Simulation summary

Si on C's site near the interface of SiO2 on the polar faces of 4H-SiC (model 3), 3.8 Å into the 4H-SiC from interface 1, the Si face, (0001), of 4H-SiC against SiO2, at a site bonded to 4 Si by HISS (remark: one site in one model; one charge is only metastable; the same calculation in HSE06 missed its lab check) => transition level above valence band of 4H-SiC (+2/+1) -0.21 eV